Simulation summary

crystal & symmetry & system & method & remark & result \\
\hline
NdFeO3 & Pnma & (121) surface & r2SCAN+U+rVV10 & 4f levels left out & ionization energy 5.9 eV \\
YB2C2 & P4/mbm & (101) surface & PBEsol & - & surface energy 2.0 J/m2 \\